DFT results

With RPBE//rev-vdW-DF2, we obtain for the reaction Rh(MeCp)(chd)* → Rh(chd)* + (MeCp)* on Rh(211) precovered with 11.2 H per nm² (1.78 nm² cell, chd: 1,3-cyclohexadiene) (remark: the top lies below the separated reactants or products) an energy of the transition state relative to the gas-phase reactant of 0.79 eV.
With rev-vdW-DF2, we obtain for SiH<sub>3</sub>OC(CH<sub>3</sub>)(CHC(CH<sub>3</sub>)(O))* → acac* + SiH<sub>3</sub>* on Ru(10-11) (acac: acetylacetonate) (remark: this method missed its lab check; the path may rise further; it probably has a faster way to split; only an estimate, as no saddle converged) an energy of the transition state relative to the gas-phase reactant of -1.09 eV.
Calculations on the reaction N2H4* → 2 NH2* on Mo(110) precovered with 7.1 CO per nm² (1.12 nm² cell) with RPBE//rev-vdW-DF2 (remark: any barrier to entering the layer is left out) yield an energy of the transition state relative to the gas-phase reactant of -0.63 eV.
With RPBE//rev-vdW-DF2, we obtain for CH<sub>3</sub>OH(ad) → CH<sub>3</sub>O(ad) + H(ad) on EtCp/Ir(211) (EtCp precoverage 1.6 × 10¹⁴ cm⁻²) (slab area 1.82 × 10⁻¹⁴ cm² per cell) (remark: any barrier to entering the layer is left out) an energy of the transition state relative to the gas-phase reactant of 0.37 eV.